{"formula": "TaNb2N", "sg": "C2/m", "xc": "PBEsol", "atomic volume [Å³/atom]": 14.6}
{"formula": "In2Al2PAs3", "sg": "P-4m2", "case": "+2% biaxial strain in the (110) plane, other dimensions held", "xc": "HLE17", "calculated smallest valence-to-conduction band gap at the same k-point [eV]": 0.851}
{"formula": "Pt", "sg": "Fm-3m", "case": "+3% uniaxial strain along [111]", "xc": "r2SCAN", "remark": "doubtful", "ρ(300 K) [μΩ-cm]": 11.8, "measured": "unstrained Pt (Fm-3m): resistivity = 10.6 μΩ cm (bulk)"}
{"formula": "ordered Mg0.75Hg0.25O", "sg": "Cmmm", "xc": "vdW-DF3-opt1", "calculated smallest valence-to-conduction band gap at the same k-point [eV]": 1.162}
{"formula": "SrMg2F6", "sg": "P-31m", "xc": "vdW-DF3-opt2", "ΔEf [eV per atom]": -3.81}
{"formula": "Nb4VCN4", "sg": "P-6m2", "xc": "r2SCAN", "atomic volume [Å³/atom]": 10.5}
{"formula": "LaFeSi2", "sg": "C2/m", "xc": "HSE06", "atomic volume [Å³/atom]": 17.7}
{"formula": "ordered AlAs0.5Sb0.5", "sg": "Pmn2_1", "xc": "PBEsol", "longitudinal wave velocity of the polycrystalline aggregate [km s⁻¹]": 5.139, "polycrystalline transverse sound velocity [km s⁻¹]": 2.887, "θD from elastic constants [K]": 323.6}
{"formula": "YAu2Tl", "sg": "Fm-3m", "xc": "LDA", "remark": "without LO-TO splitting", "highest-frequency Γ mode without LO–TO splitting [cm-1]": 139}
{"formula": "NbIrZn", "sg": "P-6m2", "xc": "PBEsol", "lowest Γ-point phonon frequency excluding acoustic modes (imaginary reported as negative) [cm-1]": 59.85}
{"formula": "Cd4Hg2S3TeSe2", "sg": "Cm", "case": "-3.6% biaxial strain in the (001) plane, other dimensions held", "xc": "SevenNet-0 (machine-learned potential)", "remark": "without LO-TO splitting", "highest-frequency Γ mode without LO–TO splitting [cm-1]": 294}
{"formula": "Hf3Zn2Sn", "sg": "P4/mmm", "xc": "PBEsol", "remark": "without LO-TO splitting", "highest-frequency Γ mode without LO–TO splitting [cm-1]": 189}
{"formula": "ordered Cs0.5Rb0.5Na0.25Li0.75S", "sg": "Fmm2", "xc": "r2SCAN+D3(BJ)-ATM", "calculated band gap [eV]": 3.25}
{"formula": "ordered Ta0.8Nb0.2W", "sg": "P4/mmm", "xc": "PBEsol", "atomic volume [Å³/atom]": 16.5}
{"formula": "Bi2Te3-type indium sesquitelluride", "sg": "R-3m", "case": "+1.2% strain applied along the [0001] axis", "xc": "HSEsol", "calculated band gap [eV]": 0.00, "measured": "unstrained In2Te3 (α, F-43m): band gap = 1.1 eV (298 K)"}
{"formula": "Cd2MnI5Cl", "sg": "Cm", "xc": "optB86b-vdW", "remark": "doubtful: it includes the strain energy of another functional's geometry", "ΔEf [eV per atom]": -0.89}